Computed values

1. AuI (gold(I) iodide) [Cmme, No. 67], sulfur dopant on an iodine site, 1-in-16 replacement: rVV10 substitution energy 1.10 eV
2. orthorhombic zinc germanium nitride [Pna21, No. 33], tungsten dopant on a zinc site, 1-in-8 replacement: r2SCAN meta-GGA (remark: doubtful: it includes the strain energy of another functional's geometry) substitution energy 5.36 eV
3. TiAl2 [C2/m], Cd substituting for Ti, 1 in 18: r2SCAN+SOC (remark: doubtful: it includes the strain energy of another functional's geometry) substitution energy 2.46 eV
4. rhombohedral BiAlO3 [R3c, No. 161], tantalum dopant on an aluminum site, 1-in-8 replacement: HSE06 hybrid DFT (remark: doubtful: it includes the strain energy of another functional's geometry) substitution energy 2.64 eV
5. Na3TeH [P63/mmc, No. 194], sulfur dopant on a tellurium site, 1-in-6 replacement: r2SCAN meta-GGA substitution energy 0.14 eV
6. Zr-Nb-Fe compound Zr2Nb3Fe [R-3m, No. 166], cobalt dopant on an iron site, 1-in-4 replacement: mBEEF (remark: doubtful: it includes the strain energy of another functional's geometry) substitution energy -0.26 eV
7. MgAl6HfN8 (magnesium aluminum hafnium nitride) [C2/m, No. 12], indium dopant on an aluminum site (site 1 of 3), 1-in-12 replacement: WC (remark: doubtful: it includes the strain energy of another functional's geometry) substitution energy 4.33 eV
8. chalcopyrite AgAlS2 [I-42d], Li substituting for Al, 1 in 10: DFT (PBEsol) substitution energy 2.29 eV
9. Ti-Ta-Al compound Ti5TaAl6 [Cmmm, No. 65], zirconium dopant on a titanium site (next to 8 Al, 1 Ta and 3 Ti), 1-in-15 replacement: r2SCAN meta-GGA substitution energy 0.12 eV
10. plumboselite (Pb3SeO5), antimony dopant on a selenium site, 1-in-4 replacement: MACE-MPA-0 (machine-learned potential) (remark: doubtful: it includes the strain energy of another functional's geometry) substitution energy -0.31 eV
11. Ca6Sn2O (calcium tin oxide) [Fm-3m, No. 225], manganese dopant on a tin site, 1-in-8 replacement: optPBE-vdW (remark: doubtful) substitution energy 3.99 eV
12. Si8C7Ge [Pmm2, No. 25], boron dopant on a carbon site (site 2 of 5), 1-in-14 replacement: HSE06 hybrid DFT substitution energy 0.18 eV
13. A15 Ta3Au [Pm-3n, No. 223], lead dopant on a tantalum site, 1-in-24 replacement: DFT (PBEsol) substitution energy 1.44 eV
14. Co5Ni3 [Cmmm], Pt substituting for Co (site 1 of 3), 1 in 20: r2SCAN meta-GGA substitution energy -0.24 eV
15. Ti5Si (titanium silicide) [Cmmm, No. 65], molybdenum dopant on a titanium site (site 1 of 3), 1-in-30 replacement: DFT (PBEsol) substitution energy 0.21 eV
16. In4NPAs2 [Pm, No. 6], antimony dopant on a phosphorus site, 1-in-4 replacement: MS0 (remark: doubtful: it includes the strain energy of another functional's geometry) substitution energy 0.83 eV
17. A15 V3Sn [Pm-3n], Pd substituting for Sn, 1 in 8: OFR2 (remark: doubtful: it includes the strain energy of another functional's geometry) substitution energy 0.15 eV
18. H-phase Ti2AlN, phosphorus dopant on a nitrogen site, 1-in-8 replacement: SevenNet-l3i5 (machine-learned potential) substitution energy 2.23 eV
19. Sr-Mg-In-Al compound SrMgIn2Al [I-4m2, No. 119], cadmium dopant on a magnesium site, 1-in-5 replacement: HSE06 hybrid DFT substitution energy 0.12 eV
20. K2N2O5 [P1, No. 1], fluorine dopant on an oxygen site (site 2 of 5), 1-in-20 replacement: HSE06 hybrid DFT substitution energy -0.59 eV
21. Ir-Ni-Zn compound Ir2Ni8Zn [C2/m, No. 12], silver dopant on an iridium site, 1-in-6 replacement: r2SCAN+rVV10 (remark: doubtful: it includes the strain energy of another functional's geometry) substitution energy 0.27 eV
22. Ti-Pd-Pb compound TiPdPb [F-43m, No. 216], gallium dopant on a lead site, 1-in-8 replacement: r2SCAN meta-GGA substitution energy -0.24 eV
23. Nb5Si3 (pentaniobium trisilicide) [Fmmm, No. 69], tantalum dopant on a niobium site (11-fold site), 1-in-20 replacement: r2SCAN meta-GGA substitution energy 0.13 eV
24. ordered In0.5Ga0.5N [Pm, No. 6], silicon dopant on a gallium site (site 2 of 3), 1-in-6 replacement: HSE06 hybrid DFT (remark: doubtful: it includes the strain energy of another functional's geometry) substitution energy -0.40 eV
25. Cu4Ga3AlSe8 [P1], P substituting for Se (site 4 of 8), 1 in 16: DFT (PBEsol) substitution energy 0.84 eV
26. Cs2CuAuCl6 [I4/mmm], F substituting for Cl (next to 1 Au), 1 in 18: r2SCAN+D3(BJ) substitution energy -0.91 eV
27. YScMn2CSi2 [Cm, No. 8], vanadium dopant on a manganese site (site 1 of 2), 1-in-8 replacement: r2SCAN meta-GGA substitution energy -0.17 eV
28. PtTe2 (platinum ditelluride) [P-3m1, No. 164], zinc dopant on a platinum site, 1-in-9 replacement: SevenNet-l3i5 (machine-learned potential) substitution energy 0.84 eV
29. Ag2MnF5 [C2/c], Hg substituting for Ag, 1 in 8: MS0 (remark: doubtful: it includes the strain energy of another functional's geometry) substitution energy 0.08 eV
30. Ba2AuInO4 (barium gold indium oxide) [P4/mmm, No. 123], thallium dopant on an indium site, 1-in-4 replacement: DFT (PBEsol) substitution energy 2.81 eV
31. Ca-Mg-Ag compound Ca4MgAg [P4/mmm, No. 123], gold dopant on a silver site, 1-in-4 replacement: mBEEF substitution energy -1.07 eV
32. Cd3Hg2ZnTe6 (cadmium mercury zinc telluride) [P1, No. 1], bismuth dopant on a tellurium site (site 6 of 6), 1-in-18 replacement: HSE06 hybrid DFT (remark: doubtful: it includes the strain energy of another functional's geometry) substitution energy 2.30 eV